Within DFT-r2SCAN, an In atom (bonded to 5 O at 2.02 to 2.24 Å) in amorphous InGaZnO₄ cooled from the melt at 270 K/ps (pristine structure from quench run 2) (remark: such values missed their lab check, which had only other elements; a learned potential made the glass) is found to have a ¹¹⁵In nuclear quadrupole coupling constant (C_Q) of 138 MHz and a ηQ of 0.47.